formula, case, method, remark, result
the aqueous cleavage of the Si-O bond of SiH(OSiH3)2-OSiH3 (a cluster model of hydrogen silsesquioxane) by HF, "3 further explicit waters, etchant at 1 mol/L, associative path", ωB97M-V/SMD//B3LYP-D4, this method missed its lab check, electronic energy of the reactant complex relative to the separated reactants -22.0 kJ/mol; electronic energy of the first transition state relative to the separated reactants (Si-F forms and H transfer) -6.8 kJ/mol; electronic energy of the first intermediate relative to the separated reactants (adduct) -14.7 kJ/mol; electronic energy of the second transition state relative to the separated reactants (H transfer) -12.8 kJ/mol; electronic energy of the second intermediate relative to the separated reactants (adduct) -22.6 kJ/mol; electronic energy of the third transition state relative to the separated reactants (Si-O breaks) -17.9 kJ/mol
Sn-O bond breaking by F⁻(aq) in SnO2 modeled as a Sn(OH)3-OSn(OH)3 cluster, "6 extra explicit H2O, [etchant] = 1 M, incoming ligand coordinates to the metal first", ωB97M-V/SMD//B3LYP-D4, "this method missed its lab check; includes the metal's uptake of water; the metal may hold too few waters; forms with a further bridge, which can be much lower, were left out", electronic energy of the reactant complex relative to the separated reactants -205.2 kJ/mol; electronic energy of the first transition state relative to the separated reactants (Sn-F forms and H transfer) -154.9 kJ/mol; electronic energy of the first intermediate relative to the separated reactants (with the bond whole and a new group other than water on the metal) -230.0 kJ/mol; electronic energy of the second transition state relative to the separated reactants (H transfer) -150.7 kJ/mol; electronic energy of the second intermediate relative to the separated reactants (with the bond whole and a new group other than water on the metal) -162.9 kJ/mol; electronic energy of the product complex relative to the separated reactants -179.1 kJ/mol
aqueous-phase Si–O bond-breaking reaction between HF and Si(OH)3-OH, "associative pathway, 3 additional explicit waters, etchant concentration 1 mol/L", ωB97M-V/SMD//B3LYP-D4, this method missed its lab check, electronic energy of the reactant complex relative to the separated reactants -34.0 kJ/mol; electronic energy of the first transition state relative to the separated reactants (Si-F forms) -1.6 kJ/mol; electronic energy of the first intermediate relative to the separated reactants (adduct) -34.6 kJ/mol; electronic energy of the second transition state relative to the separated reactants (H transfer) -35.3 kJ/mol; electronic energy of the second intermediate relative to the separated reactants (adduct) -47.2 kJ/mol; electronic energy of the third transition state relative to the separated reactants (Si-O breaks) -39.8 kJ/mol
reaction in water in which HO2⁻ retains its O–O bond while cleaving the In–O bond of an In(OH)2(H2O)-OIn(OH)2(H2O) cluster used to model In2O3, "3 extra explicit H2O, [etchant] = 1 M, incoming ligand coordinates to the metal first", ωB97M-V/SMD//B3LYP-D4, "this method missed its lab check; includes the metal's uptake of water; the metal may hold too few waters; forms with a further bridge, which can be much lower, were left out", electronic energy of the reactant complex relative to the separated reactants -132.8 kJ/mol; electronic energy of the first intermediate relative to the separated reactants (with the bond whole and a new group other than water on the metal) -138.7 kJ/mol; electronic energy of the second transition state relative to the separated reactants (2 H transfers) -116.6 kJ/mol; electronic energy of the second intermediate relative to the separated reactants (with the bond whole and a new group other than water on the metal) -149.0 kJ/mol; electronic energy of the third transition state relative to the separated reactants (In-O breaks) -109.2 kJ/mol; electronic energy of the product complex relative to the separated reactants -115.3 kJ/mol
the aqueous cleavage of the Ta-O bond of TaO(OH)2-OTaO(OH)2 (a cluster model of Ta2O5) by acid hydrolysis with H3O⁺, "1 further explicit water, etchant at 1 mol/L, hydrolysis", ωB97M-V/SMD//B3LYP-D4, "this method missed its lab check; includes the metal's uptake of water; the metal may hold too few waters; with so few waters the separated reactants lie too high, so the etchant seems too reactive; forms with a further bridge, which can be much lower, were left out", electronic energy of the reactant complex relative to the separated reactants -111.6 kJ/mol; electronic energy of the transition state relative to the separated reactants (Ta-O breaks) -63.1 kJ/mol; electronic energy of the product complex relative to the separated reactants -63.7 kJ/mol
"breaking in water of the silicon–oxygen bond of Si(OSiH3)2(OH)-OSiH3, a cluster mimicking SiO2, by NH2OH binding through its own oxygen", "associative pathway, 3 additional explicit waters, etchant concentration 1 mol/L", ωB97M-V/SMD//B3LYP-D4, this method missed its lab check, electronic energy of the reactant complex relative to the separated reactants -36.3 kJ/mol; electronic energy of the first transition state relative to the separated reactants (Si-O forms) -31.2 kJ/mol; electronic energy of the first intermediate relative to the separated reactants (adduct) -43.2 kJ/mol; electronic energy of the second transition state relative to the separated reactants (H transfer) 14.1 kJ/mol; electronic energy of the second intermediate relative to the separated reactants (adduct) 11.5 kJ/mol; electronic energy of the third transition state relative to the separated reactants (Si-O breaks) 19.5 kJ/mol
aqueous cleavage of the Si-O bond of Si(C3H7)(OH)2-OSiH3 (a cluster model of a low-k film or a silane's monolayer) by HF, "associative pathway, 3 additional explicit waters, etchant concentration 1 mol/L", ωB97M-V/SMD//B3LYP-D4, this method missed its lab check, electronic energy of the reactant complex relative to the separated reactants -35.1 kJ/mol; electronic energy of the first transition state relative to the separated reactants (Si-F forms and H transfer) 1.1 kJ/mol; electronic energy of the first intermediate relative to the separated reactants (adduct) -8.2 kJ/mol; electronic energy of the second transition state relative to the separated reactants (H transfer) -7.7 kJ/mol; electronic energy of the second intermediate relative to the separated reactants (adduct) -19.7 kJ/mol; electronic energy of the third transition state relative to the separated reactants (Si-O breaks) -16.6 kJ/mol
the aqueous cleavage of the Ga-O bond of Ga(OH)2(H2O)-OGa(OH)2(H2O) (a cluster model of Ga2O3) by HF with H3O⁺, "3 further explicit waters, etchant at 1 mol/L, its parts already together, a path on which the metal first binds the new group", ωB97M-V/SMD//B3LYP-D4, "this method missed its lab check; includes the metal's uptake of water; the metal may hold too few waters; forms with a further bridge, which can be much lower, were left out", electronic energy of the reactant complex relative to the separated reactants -135.7 kJ/mol; electronic energy of the first transition state relative to the separated reactants (Ga-F forms) -97.8 kJ/mol; electronic energy of the intermediate relative to the separated reactants (with the bond whole and a new group other than water on the metal) -182.9 kJ/mol; electronic energy of the second transition state relative to the separated reactants (Ga-O breaks and H transfer) -130.5 kJ/mol; electronic energy of the product complex relative to the separated reactants -144.0 kJ/mol